Computed values

formula & space group & system & functional & surface formation energy [J m⁻²] \\
\hline
AgPdLaMg & R3m, #160 & (11$\bar{2}$0) surface plane, 9.3-Å-thick slab & PET-OMAD-S (machine-learned potential) & 0.9 \\
YAu3 & Pmmn & (001) surface, 5.1 Å film & r2SCAN & 0.9 \\